Calculated properties

isolated Ni adatom at the B-type step (triangular microfacet) on Pd(111) by transition-state theory on PBEsol (remark: the same calculation in r2SCAN+rVV10 missed its lab check on barriers) => Γ_hop per path on the terrace at 25 °C 8.9e+09 s⁻¹, Γ_hop per path on the terrace at 100 °C 2.8e+10 s⁻¹, Γ_hop per path on the terrace at 250 °C 1e+11 s⁻¹